Simulation summary

| formula | symmetry | case | theory | remark | result |
|---|---|---|---|---|---|
| clean (0001) surface of ruthenium | - | reaction Ru(tmm)(CO)3 → Ru(tmm)(CO)2* + CO* (Ru(tmm)(CO)3 = tricarbonyl(trimethylenemethane)ruthenium) at a full inhibitor layer of butylamine (bound by BuNH2 → C4H10N* + ½ H2; 2.5 per nm²), A = 1.57 nm² per cell | r²SCAN+rVV10 | not checked against measurements; the inhibitors move aside, over an unknown barrier | final-state energy with products adsorbed, relative to reactants at infinite separation -3.54 eV |
| gas-phase dissociative electron attachment e⁻ + BHMeCl → BHCl + CH3⁻ | - | - | B2GP-PLYP-D3(BJ)//ωB97X-D3(BJ) | not checked against measurements | E_th (thermochemical, 0 K) 4.47 eV |
| low-density amorphous InGaZnO4 (4.75 g/cm³) | - | O atom (bonded to 2 Ga and 1 Zn; 2.87 Å from the defect) at interstitial H (charge -1; as a hydroxyl; nearest metals Zn at 2.4 Å, In at 2.7 Å, Ga at 3.0 Å, Zn at 3.4 Å and Zn at 4.0 Å) | r2SCAN | not checked against measurements; a learned potential made the glass; metals trap two of the electrons, and in HSE06 such forms are almost never as stable as charge +1; includes a lasting rearrangement of the glass; without the cell's charged background, about 0.2 eV higher per unit of positive charge; with the core hole its sign may differ | initial-state ΔBE(O 1s) vs. the O mean in the defect-free film 0.42 eV; initial-state O 1s core-level shift (CLS) from the same atom's binding energy in the pristine structure 0.00 eV |
| CuAl2 | I4/mcm | Ti on Cu's site, rich limits set by the pure elements or spontaneous vacancies, ignoring other compounds | PBEsol on r²SCAN geometries | not checked against measurements | defect formation energy of dissolved Ti, Cu-rich chemical potentials, bulk Ti reference 1.22 eV; defect formation energy of dissolved Ti, Al-rich chemical potentials, bulk Ti reference 0.70 eV |